DFT results

Task: estimate the RPBE//rev-vdW-DF2 result for CH₃CC(a) → CH₂CC(a) + H(a) on the Mo(111) facet.
Answer: barrier height from the adsorbed reactant to the transition state 0.47 eV

Q: What does RPBE//rev-vdW-DF2 give for bond scission in adsorbed SiCl₂OC(CH₃)(CHC(CH₃)(O)) yielding the adsorbates SiClOC(CH₃)(CHC(CH₃)(O)) and Cl on the Si-terminated (011) facet of IrSi (cell edges b < a < c)?
A: The barrier height from the adsorbed reactant to the transition state is 0.22 eV.

Q: What does optB88-vdW//rev-vdW-DF2 give for the reaction SiCl₃N(CH₃)₂* → N(CH₃)₂* + SiCl₃* on Si-terminated MnP-type RhSi(011) (axes b < a < c) (remark: the same calculation in rev-vdW-DF2 missed its lab check; further bonds break past the saddle)?
A: The barrier height from the adsorbed reactant to the transition state is 0.50 eV and the ETS − E(gas-phase reactant) is -0.61 eV.

Task: estimate the r2SCAN+rVV10//rev-vdW-DF2 result for the decomposition of the OH adsorbate to H and O adatoms on nickel (111) (remark: the same calculation in rev-vdW-DF2 missed its lab check).
Answer: barrier height from the adsorbed reactant to the transition state 1.27 eV

Task: estimate the r2SCAN+rVV10//rev-vdW-DF2 result for CH₃CC(a) → CH₂CC(a) + H(a) on the Ru(101̄1) facet (remark: the same calculation in rev-vdW-DF2 missed its lab check).
Answer: barrier height from the adsorbed reactant to the transition state 0.62 eV

Task: estimate the rev-vdW-DF2 result for the reaction HCl* → Cl* + H* on Ni/Si-terminated NiSi(010) (axes b < a < c) (remark: this method missed its lab check).
Answer: barrier height from the adsorbed reactant to the transition state 0.07 eV and ETS − E(gas-phase reactant) -0.16 eV

Q: What does r2SCAN+rVV10//rev-vdW-DF2 give for the reaction CH2CHCHCO* → CH2CHCH* + CO* on Ir(211) (remark: the same calculation in rev-vdW-DF2 missed its lab check; the saddle is mainly another motion than the bond's breaking)?
A: The barrier height from the adsorbed reactant to the transition state is 0.21 eV and the ETS − E(gas-phase reactant) is -3.72 eV.

Task: estimate the r2SCAN+rVV10//rev-vdW-DF2 result for CH₃CH₂CH₂CH₃(a) → CH₃CH₂CH₂CH₂(a) + H(a) on the Rh(111) facet (remark: the same calculation in rev-vdW-DF2 missed its lab check; the slab's lower magnetic state isn't used).
Answer: barrier height from the adsorbed reactant to the transition state 0.62 eV and ETS − E(gas-phase reactant) -0.13 eV

Q: What does r2SCAN+rVV10//rev-vdW-DF2 give for the bond-breaking step that turns adsorbed CH₃CH(CH₂)NC(CH₃)NCH(CH₃)CH₃ into adsorbed CH₃CH(CH₃)NC(CH₃)NC(CH₂)CH₃ plus hydrogen adatom on Co/Si-terminated CoSi(100) (remark: the same calculation in rev-vdW-DF2 missed its lab check; the barrier may be too low, as DFT didn't follow the whole path; the slab's lower magnetic state isn't used)?
A: The barrier height from the adsorbed reactant to the transition state is 0.76 eV.

Task: estimate the rev-vdW-DF2 result for O atom transfer from adsorbed CH₃C(CH₃)O to the Si-terminated C54-TiSi₂(111) surface, leaving CH₃CCH₃* (remark: this method missed its lab check).
Answer: barrier height from the adsorbed reactant to the transition state 0.53 eV and ETS − E(gas-phase reactant) -0.64 eV

Task: estimate the optB88-vdW//rev-vdW-DF2 result for SiFN(CH₃)₂* → SiN(CH₃)₂* + F* on the Si-terminated tetragonal MoSi₂(112) surface (remark: the same calculation in rev-vdW-DF2 missed its lab check; the surface itself rearranges).
Answer: barrier height from the adsorbed reactant to the transition state 0.98 eV

Q: What does optB88-vdW//rev-vdW-DF2 give for the reaction Ti(CH3CH(CH3)O)2(NH2)* → Ti(CH3CH(CH3)O)2* + NH2* on N/Ti-terminated TiN(100) (remark: the same calculation in rev-vdW-DF2 missed its lab check)?
A: The barrier height from the adsorbed reactant to the transition state is 1.28 eV.

Task: estimate the RPBE//rev-vdW-DF2 result for the reaction C2H2* → CHC* + H* on Mo/N-terminated β-Mo2N(001).
Answer: barrier height from the adsorbed reactant to the transition state 0.37 eV and ETS − E(gas-phase reactant) -1.54 eV

Task: estimate the optB88-vdW//rev-vdW-DF2 result for C5H6(ad) → C5H5(ad) + H(ad) on Al₃Ta(110) (Al-terminated) (remark: the same calculation in rev-vdW-DF2 missed its lab check).
Answer: barrier height from the adsorbed reactant to the transition state 0.67 eV and ETS − E(gas-phase reactant) -0.29 eV

Q: What does rev-vdW-DF2 give for CHCHCHCHCCH(a) → CHCHCHCCH(a) + CH(a), θ-CuAl₂(001), Al termination (remark: this method missed its lab check; the surface itself rearranges)?
A: The barrier height from the adsorbed reactant to the transition state is 1.22 eV.

Q: What does rev-vdW-DF2 give for the reaction CH3C(CH2)NH* → CH3C(CH2)N* + H* on Cu(111) (remark: this method missed its lab check)?
A: The barrier height from the adsorbed reactant to the transition state is 1.65 eV.